MnIr3 [P4/mmm] | WC (remark: not the ground state) | magnetization M: 0.0 μ_B/atom
Ge2 La1 Nb1 O8 [I-4m2, No. 119] | PET-OMat-S (machine-learned potential) | second-order elastic constant C44: 47.47 GPa | νH: 0.339 | longitudinal wave velocity of the polycrystalline aggregate: 6.653 km/s | S-wave velocity of the polycrystalline material: 3.281 km/s | ΘD (elastic): 465.0 K
Ba4 Ca1 S5 [R-3m, No. 166] | MACE-MPA-0 (machine-learned potential) | V/N: 32 A^3/atom
BaZn2GeSn [I4mm] | r2SCAN+SOC | N(E) within ~0.2 eV of EF: 0.210 states/eV per atom
IrSbP [P21/c] | r2SCAN meta-GGA | shortest bond length from P to its first coordination sphere: 2.353 Å | distance from phosphorus to the furthest atom in its first coordination sphere: 2.556 Å
AuCuGa2O4 [P-6m2], at 16 GPa | MACE-MPA-0 (machine-learned potential) | softest optical mode frequency at q = 0 (negative if unstable): 38.74 cm^-1
Pt4 S4 Si1 Sn3 [P1, No. 1] | LAK (remark: doubtful: it includes the strain energy of another functional's geometry) | mixing energy relative to PtSiS and PtSnS in the Pca21 structure: 29.52 meV/atom
Ba1 Mg1 O3 Pt1 [C2/m, No. 12] | r2SCAN meta-GGA | calculated min. direct gap: 1.568 eV
K1 Na2 Sb1 [Fm-3m, No. 225] | GW (G₀W₀@PBE) | calculated min. direct gap: 1.590 eV [experimental value: band gap = 1.0 eV (cubic, AlCu2Mn type, p-type)]
Na1 S1 Se1 Y1 [R3m, No. 160] | PET-OMat-S (machine-learned potential) | G_VRH: 25.75 GPa | modulus of elasticity (Hill average): 63.88 GPa | second-order elastic constant C11: 92.51 GPa | second-order elastic constant C12: 25.46 GPa | second-order elastic constant C13: 20.65 GPa | second-order elastic constant C33: 59.51 GPa
Ba2 Zn1 [Amm2, No. 38] | r2SCAN meta-GGA | ΔEf: -0.1 eV atom⁻¹
B2 Mn2 Rh1 [Cmmm, No. 65] | r2SCAN-L | N(E) within ~0.2 eV of EF: 0.467 states/eV per atom | spin polarization near the Fermi level: -5.88 % | maximum site-projected spin moment: 2.869 μ_B